Simulation summary

crystal; space group; system; functional; remark; E_vac − E_CBM [eV]
SrHSBr; P63mc; (11-20) surface, 11.7 Å film; HSE12s; -; 1.83
NdZnAsO(1 0 1) surface; #129; 3.6 Å slab; HSE06; doubtful: this k-mesh is coarse for a metal; 1.99
GaAlSe2; -; two-dimensional (2D) nanosheet; vdW-DF2; doubtful; 3.19
Mg2CuInS4(1 0 0) surface; #121; 14.0 Å slab; PBEsol; -; 3.96
MgCdZnTe3(0 1 0) surface; #44; 6.7 Å slab; HSE06; -; 3.25
AgInSe2(11-20) surface; #156; 6.4 Å slab; PBEsol; -; 4.57
Cu2CdSiS3Se(0 1 0) surface; #8; 3.9 Å slab; PBEsol; -; 4.05
Ba2CaRuO6(1 1 0) surface; #225; 5.9 Å slab; vdW-DF2; not the ground state; 3.49
MgHf2O5; Cmcm; (001) surface, 10.4 Å film; HSE06@PBE; -; 1.50
Ba2AuN(11-20) surface; #166; 6.0 Å slab; WC; -; 1.97
TlCuTiTe3; P21/m; (010) surface, 3.9 Å film; HSEsol; doubtful: this k-mesh is coarse for a metal; 4.13
SrAuAs(11-20) surface; #187; 4.4 Å slab; WC; -; 2.54